{"formula": "tetragonal (P42/nmc) ZrO2 with Si on 6.25% of the cation sites", "case": "clamped to the polar phase's (111) plane at -3% biaxial strain, in its own lowest orientation, one quasi-random Zr30Si2O64 cell", "xc": "r2SCAN+rVV10", "remark": "this method missed its lab check; the tetragonal cell is distorted, and is tetragonal only on average", "direction-averaged clamped-strain static permittivity": 31.4, "clamped out-of-plane static dielectric constant, with the fourfold axis tilted about 55° from the normal": 34.3, "minimum principal static dielectric constant (clamped, constant strain)": 19.2, "median principal value of the static relative permittivity tensor, constant strain": 32.1, "highest principal component of the static clamped-strain permittivity": 42.8}
{"formula": "substitutional Br atom in the topmost atomic layer of the stepped Mo(321) surface", "case": "Br moves off-site on relaxation", "xc": "rev-vdW-DF2", "remark": "this method missed its lab check on pure metals", "incorporation energy of Br in place of Mo (Br supplied by gaseous HBr minus ½ H2, displaced atom going to crystalline Mo) [eV]": -2.26, "E_seg (vs. equivalent site 4.0 Å deep, negative when this site is preferred) [eV]": -5.73}
{"formula": "Ta_4 cluster on a 1T-HfS2 monolayer", "xc": "r2SCAN+rVV10", "remark": "this method missed its lab check; reactions weren't searched for, so a lower one may exist", "energy of the configuration with broken surface bonds relative to the lowest-energy intact one [eV]": -2.04}
{"formula": "aqueous oxidation of the Si-H bond of Si(SiH3)(PH2)(OH)-H (a cluster model of silicon with phosphorus) by peracetic acid", "case": "1 M etchant, +3 explicit H2O, multi-step oxidation", "xc": "r2SCAN-D4/SMD//B3LYP-D4", "remark": "this method missed its lab check", "reactant-complex free energy at 25 °C, referenced to the free reactants [kJ mol⁻¹]": 15.8, "G(TS1) − ΣG(isolated reactants) at 25 °C (Si–O bond formation and 2 H transfers) [kJ mol⁻¹]": 62.1, "Gibbs energy of the addition intermediate at 25 °C measured from the isolated reactants [kJ mol⁻¹]": 57.9, "Gibbs energy at 25 °C of the second activated complex (formation of H–O, scission of Si–H and O–O, transfer of hydrogen) taking the separated reactants as zero [kJ mol⁻¹]": 60.2, "free energy of the product complex with respect to the isolated reactants at 25 °C [kJ mol⁻¹]": -420.2}
{"formula": "the reaction H2* + Br* → HBr* + H* on Si-terminated Mo3Si(110)", "xc": "rev-vdW-DF2", "length of the breaking H-H bond at the TS [angstrom]": 4.16, "forming H-Br bond distance at the TS [angstrom]": 1.45, "imaginary frequency of the transition state (magnitude, rigid slab) [cm⁻¹]": 129, "net Bader charge of the adsorbate at the transition state [e]": -0.28, "ZPE correction to the forward barrier [eV]": -0.07}
{"formula": "hydroxylated (-111)-oriented monoclinic HfO2 surface with 2.3 × 10¹⁴ terminal and 2.3 × 10¹⁴ bridging OH per cm²", "case": "band of the antisymmetric Hf-O stretch of O bonded to three Hf (mixed with the antisymmetric Hf-O stretch of O bonded to two Hf; skeletal bend at Hf bonded to seven O; one mode per cell) at the reacting site before the step (O)2HfCl2* + H2O → (O)2HfCl(OH)* + HCl (earlier: HfCl4 binds at O-H and loses Cl as HCl, then the grafted group loses Cl as HCl to another O-H), 1.3 nm² supercell", "xc": "r2SCAN+rVV10", "remark": "not checked against measurements; less sure, as it couples to atoms that were held", "IR intensity per cell with the field normal to the surface [km/mol]": 21}
{"formula": "amorphous In-Ga-Zn oxide (In:Ga:Zn = 2:1:1)", "case": "In atom (with a share of the trapped electrons; neighbours O at 2.16, 2.18, 2.22 and 2.26 Å; nearest metal In at 2.80 Å; 3.87 Å from the defect) at interstitial H (charge -1; as a hydroxyl; nearest metals In at 2.6 Å, In at 2.7 Å, Zn at 2.8 Å, Ga at 2.8 Å and Zn at 3.2 Å)", "xc": "r2SCAN", "remark": "a learned potential made the glass; it may ionize in a larger cell; metals trap two of the electrons, and in HSE06 such forms are almost never as stable as charge +1", "Δn_s in the atomic sphere relative to the same atom without the defect": 0.07}
{"formula": "gas-phase dissociation GaH2(SiMe3)⁻ → GaH(SiMe3)⁻ + H", "xc": "ωB97M-V//ωB97X-D3(BJ)", "remark": "not checked against measurements", "dissociation energy (T = 0 K) [eV]": 2.55}